Computed values

Task: estimate the r2SCAN result for LiTl2AlF6 [Fm-3m] (remark: without LO-TO splitting).
Answer: top zone-centre optical mode 532 cm^-1

Q: What does HSE12s+SOC give for PtGe2 [Fm-3m] (remark: without LO-TO splitting)?
A: The top zone-centre optical mode is 178 cm^-1.

Task: estimate the BEEF-vdW result for CaBaOSe [P6$_3$mc, no. 186] (in the unit cell of BaCaOS) (remark: without LO-TO splitting).
Answer: top zone-centre optical mode 547 cm^-1

Task: estimate the PBEsol result for InScY$_2$N$_4$ [Cmmm, no. 65] (-1% axial strain in the [010] direction) (remark: without LO-TO splitting).
Answer: top zone-centre optical mode 623 cm^-1

Task: estimate the HSE12s result for Cd5ZnSSe5 [R3] (-0.5% biaxial strain in the (0001) plane) (remark: without LO-TO splitting).
Answer: top zone-centre optical mode 274 cm^-1

Q: What does PBEsol give for SnCu$_2$Ag [P4mm, no. 99] (remark: without LO-TO splitting)?
A: The top zone-centre optical mode is 193 cm^-1.

Task: estimate the r2SCAN result for Ga$_2$Sc [Cmcm, no. 63] (remark: without LO-TO splitting).
Answer: top zone-centre optical mode 275 cm^-1

Q: What does AM05 give for CaH$_4$S$_2$Br$_2$ [C2/m, no. 12] (remark: without LO-TO splitting)?
A: The top zone-centre optical mode is 2486 cm^-1.

Q: What does HSE06 give for AlGa$_2$CuLa [I-4m2, no. 119] (remark: without LO-TO splitting)?
A: The top zone-centre optical mode is 292 cm^-1.

Q: What does EAM (force field) give for Pd$_3$Mo [I4/mmm, no. 139] (remark: without LO-TO splitting)?
A: The top zone-centre optical mode is 202 cm^-1.

Q: What does r2SCAN+D3(BJ)-ATM give for Ca$_2$SrAs$_2$ [P-3m1, no. 164] (-1.2% biaxial strain parallel to (0001)) (remark: without LO-TO splitting)?
A: The top zone-centre optical mode is 230 cm^-1.

Task: estimate the MACE-MPA-0 (machine-learned potential) result for Zr2CN4 [P-3m1] (remark: without LO-TO splitting).
Answer: top zone-centre optical mode 2038 cm^-1